Computed values

[r2SCAN+rVV10] 2×1-reconstructed silicon (100) surface with each dimer capped by one OH and one H, every OH at the same end along the row, reaction O-H* + ZrCl4 → O-ZrCl3* + HCl (first ligand exchange), cell area 1.18 nm²: ΔE_ZPE for the forward barrier from the adsorbed state = -0.11 eV, ZPE correction to the TS energy (relative to separated reactants) = -0.08 eV, zero-point vibrational energy (ZPVE) correction to the adsorption energy prior to reaction = 0.04 eV, change in zero-point energy from isolated reactants to isolated products = -0.11 eV
[r2SCAN meta-GGA] Mo(110)/a-Al2O3/Mo(110), O atom (bonded to 2 Al at 1.75 to 1.81 Å and 2 Mo at 2.26 to 2.46 Å; 1.9 Å into the amorphous Al2O3 from the electrode's outer plane) in a stack (remark: one small model of the interface; the stack has a lower, rebuilt form): ground-state atoms-in-molecules (AIM) charge on O = -1.65 e, electron gain Δn at the core-hole site (bands within ~1 eV of EF) = -0.02
[DFT-LDA] t-ZrO2:Sr (P42/nmc) with 3.12% Sr on the cation sublattice and 1.56% charge-compensating V_O on the O sublattice, in-plane cell vectors of the polar phase's (001) plane scaled by +1% biaxial strain, own orientation of lowest energy, one special quasi-random Zr31SrO63 cell (remark: the same calculation in r2SCAN+rVV10 missed its lab check; the tetragonal cell is distorted, and is tetragonal only on average): energy above the polar Pca2_1 film = 22.4 meV per formula unit
[rev-vdW-DF2] amorphous SiO2 surface with 4.1 OH groups per nm², band of the Si-O stretch of OH bonded to Si (mixed with the motion of the slab's own bonds; one mode per cell) at the reacting site after the step O-H* + SiMe3Cl → O-SiMe2Cl* + CH4, 1.5 nm² surface cell (remark: such values missed their lab check in r2SCAN+rVV10; one small patch, and a learned potential made the glass; the product may have lower forms; less sure, as it couples to atoms that were held): harmonic normal-mode frequency = 888 cm⁻¹
[transition-state theory on HSE06-D3(BJ)//r2SCAN+rVV10] OH-terminated amorphous Al2O3 (7.2 OH nm⁻²), MoO2Cl2 adsorbed on a full inhibitor layer of bis(dimethylamino)dimethylsilane (bound by SiMe2(NMe2)2 + H* → SiC4H12N* + C2H7N; 1.8 per nm²), less one molecule per cell,, surface cell area 1.11 nm² (remark: not checked against measurements; one patch of a glass that a learned potential made; the slab has a lower form; with estimated vibrations): molecular desorption activation energy from the local Arrhenius slope at 400 °C = 1.52 eV, log10(k_des/s⁻¹) for molecular desorption at 250 °C = 3.1, log10(k_des/s⁻¹) for molecular desorption at 400 °C = 6.4, log10(k_des/s⁻¹) for molecular desorption at 550 °C = 8.4
[r2SCAN meta-GGA] beta-Ga2O3 in C2/m, interstitial Pt (remark: the spin is unsure; a lower state may be missing; this charge state isn't settled): local magnetic moment on the Pt atom in charge state +5, within its PAW sphere = 0.36 μB
[r2SCAN+rVV10] β-Si3N4(0001) with NH2 and NH coverages of 6.0 and 6.0 nm⁻², gain peak (mostly the antisymmetric N-H stretch of weakly hydrogen-bonded NH2 bonded to Si) in the infrared difference spectrum (after less before, reacting groups only, field normal to the surface, 20 cm-1 line width) of the step N-H* + SiMe3Cl → N-SiMe3* + HCl, 1.5 nm² surface cell (remark: such values missed their lab check in r2SCAN+rVV10; the product may have lower forms): harmonic normal-mode frequency = 3619 cm⁻¹
[LDA on r2SCAN+rVV10 geometries] vacuum-separated HfO2 (100) slab containing 6 cation layers and constructed from the monoclinic structure (space group P21/c), O-to-N exchange at 3:2, 1× per face per 27 Å² cell (remark: not checked against measurements): specific surface energy (mean of both faces, relative to the crystal and free NH3 and H2O at 0 K) = 4.91 J m-2, E − E_ref (ref.: bulk monoclinic P21/c with isolated NH3 and H2O at 0 K) = 1390.3 meV per cation, reaction energy ΔE of the bare slab with NH3, giving off H2O, per 3 O removed and 2 N incorporated (ΔE < 0 favourable) = 4.887 eV, size of the vacuum-level shift from one face to the other = 0.10 eV
[HSE06 on r2SCAN geometries] amorphous form of InGaZnO4, Ga atom (bonded to 4 O; 2.27 Å from the defect) at interstitial H (charge -1; as a hydroxyl; nearest metals Ga at 2.3 Å, Ga at 2.4 Å, Ga at 2.7 Å, Zn at 2.7 Å and Zn at 2.7 Å) (remark: such values missed their lab check; a learned potential made the glass; the structure isn't a minimum in HSE06; it may ionize in a larger cell; metals trap two of the electrons, and in HSE06 such forms are almost never as stable as charge +1; includes a lasting rearrangement of the glass): C_Q (e²qQ/h) of ⁷¹Ga = -11.1 MHz
[LAK + Boltzmann transport with a constant mean free path] heazlewoodite-type nickel subselenide, r2SCAN-optimized geometry (remark: the same calculation in r2SCAN missed its lab check): ordinary RH (B ∥ a, B → 0, 295 K) = -1.22 ×10⁻¹⁰ m³/C, low-field ordinary Hall coeff. (295 K, B ∥ c, n-type negative) = -1.41 ×10⁻¹⁰ m³/C, orientation-averaged normal Hall coefficient at 295 K (low field, negative for n-type conduction) = -1.28 ×10⁻¹⁰ m³/C
[HISS] defect complex of Ge_In and H near the interface of amorphous HfO2 on amorphous In3GaZn2O8, z = 3.3 Å into amorphous In3GaZn2O8, with z = 0 at interface 1 (remark: one site in one model; the glass itself may hold the carrier; its depth differs with its charge; the same calculation in HSE06 missed its lab check): (+2/0) charge transition level above the VBM of amorphous In3GaZn2O8 = 2.94 eV
[LAK + Boltzmann transport with a constant mean free path] hexagonal Lu5Pb3 in P63/mcm, r2SCAN-optimized geometry (remark: not checked against measurements): transverse orbital magnetoresistance ratio averaged over three axes for field times mean free path of 100 T nm = 3.2 %, transverse orbital magnetoresistance ratio averaged over three axes for field times mean free path of 1000 T nm = 66 %, three-axis-averaged longitudinal orbital magnetoresistance at Bλ = 100 T·nm = 1.3 %, three-axis-averaged longitudinal orbital magnetoresistance at Bλ = 1000 T·nm = 22 %
[r2SCAN with semicore states] amorphous oxide with a metal composition of In:Ga:Zn = 2:1:3, O atom (bonded to 1 In and 2 Zn at 1.90 to 2.09 Å), defect-free quenched configuration #2 (remark: such values missed their lab check; a learned potential made the glass): ¹⁷O C_Q = 3.12 MHz
[DFT (PBEsol)] tetragonal ZrO2 in P42/nmc with Nb at 12.5% of the cation sites and cation vacancies at 3.12% of the cation sites for charge neutrality, 0 GPa, Zr27Nb4O64 quasirandom supercell, single configuration (remark: the same calculation in r2SCAN+rVV10 missed its lab check): relative energy with respect to the ferroelectric Pca2_1 phase = 16.9 meV per formula unit
[detailed balance with unit sticking on rev-vdW-DF2] CO adsorbed on Rh(211) (remark: this method missed its lab check on binding energies): lg(k_des/s⁻¹) at T = 200 °C = -6.7, lg(k_des/s⁻¹) at T = 300 °C = -2.8, lg(k_des/s⁻¹) at T = 400 °C = -0.1
[RPBE//rev-vdW-DF2] adsorbed layer of (CH3)3CN on Si-terminated TaSi2(10-12), supercell area of 2.04 nm² (remark: not checked against measurements; lies above a mixture of thinner and denser layers in rev-vdW-DF2): adsorbate formation energy, averaged over all adsorbates at 3.4/nm², with respect to CH4(g), NH3(g) and H2(g) = 4.14 eV